First-principles data

LaFeO3 (Imma), S substituting for O (5-fold site), 16.7% S / r2SCAN (remark: doubtful: the average over energy may be far from the value at the Fermi level itself, and can even change the other way) / near-Fermi-level density of states (DOS, window half-width ≈ 0.4 eV): 0.189 states/eV per atom / spin polarization P close to the Fermi level: -57.61 %
intermetallic Ba2MgGa7 (P-4m2) / r2SCAN / formation energy per atom: -0.48 eV/atom
potassium tin telluride (K2Sn3Te5) (C2/m), (100) surface, 20.4 Å thick film / PBEsol / surface energy γ: 0.14 J/m²
LaYTaNbO8 (C2) / SevenNet-0 (machine-learned potential) / vt (polycrystal): 2.747 km s⁻¹ / θD from elastic constants: 385.5 K
MnSnSb2O8 (Cmmm), neutral Sb vacancy, 24-site supercell, all Δμ = 0 relative to the elemental phases / AM05 (remark: not the ground state; doubtful: it includes the strain energy of another functional's geometry) / energy of formation: 5.17 eV
face-centered cubic Au / r2SCAN+SOC (remark: doubtful) / near-Fermi-level density of states (DOS, window half-width ≈ 0.4 eV): 0.357 states/eV per atom
intermetallic Ti3MnRh4 (P4/mmm) / PBEsol (remark: not the ground state) / near-Fermi-level density of states (DOS, window half-width ≈ 0.4 eV): 0.932 states/eV per atom / spin polarization P close to the Fermi level: -10.83 % / max. atomic spin moment ms: 3.663 Bohr magnetons
Te2SeSO8 (Cm) / r2SCAN / formation energy per atom: -1.04 eV/atom
Ga3Al3N5P (Pm), neutral Ga vacancy (site 2 of 3), 24-atom cell, from the pure elements / MACE-MPA-0 (machine-learned potential) / energy of formation: 1.70 eV
scandium zirconium carbide (Sc2Zr3C4) (C2/m), Hf atom occupying a Zr lattice site (6-fold site), 1-in-9 replacement / r2SCAN / energy of substitution: -0.13 eV
intermetallic SrMgPtGa2 (Imm2), (100) surface, 8.7 Å thick film / r2SCAN+SOC / near-Fermi-level density of states (DOS, window half-width ≈ 0.2 eV): 0.618 states/eV per atom
indium aluminum selenide (In3AlSe6) (Cm), Bi atom occupying a Se lattice site (site 2 of 6), 1-in-18 replacement / LDA / calculated HOMO-LUMO gap: 0.000 eV
Ti2Ta2Pt4Al5Cu3 (Fmm2) / r2SCAN / atomic volume: 14.8 Å³/atom
In2AlAsSb2 (I-4m2), (100) surface, 4.4 Å thick film / PBEsol+D3(BJ) / VBM depth below vacuum: 4.79 eV
potassium scandium sulfide (KScS2) (R-3m), P atom occupying a S lattice site, 1-in-14 replacement / GAM / energy of substitution: 3.25 eV
Pd2GeO6, 2D form / PBEsol / VBM depth below vacuum: 7.84 eV